DFT results

a-SiO2 (4.1 Si-CH3/nm²), C atom (in C2H4; bonded to 2 H and C, and to Si of the surface) of reacted C2H4 (turned into C3H7 (with CH3 from the slab, on Si)), adsorbed at an areal density of 0.69/nm² by PBEsol ΔSCF on r²SCAN+rVV10 geometries (remark: its lab check passed, but had no case like this; one small patch, and a learned potential made the glass; other products may be lower) => C 1s XPS binding energy referred to the vacuum level of the surface before adsorption and calibrated to a single measured peak 289.41 eV